Simulation summary

| formula | case | functional | remark | energy of the segregated solute minus that of the solute on a substitutional site in bulk W [eV] |
|---|---|---|---|---|
| Ag segregated at the Σ5 (210)[001] symmetric tilt grain boundary in bcc W | W substitutional site, 0.4 Å off the boundary plane, 1 solute/0.90 nm² | r2SCAN meta-GGA | this method missed its lab check | -1.09 |